Simulation summary

Crystal	Space group	System	Functional	Theoretical widest gap near the Fermi level [eV]	Theoretical gap between filled and empty levels [eV]
Na₂AgBi₃S₆ (sodium silver bismuth sulfide)	No. 2	neutral Bi vacancy (VBi) (site 1 of 2), cell size N_atoms = 24	DFT-PBE	1.138	0.000
InGa₂N₃ (indium gallium nitride)	No. 156	Mg-on-In substitution (MgIn) (site 1 of 2), sublattice concentration 1/6	DFT (LDA)	0.732	0.000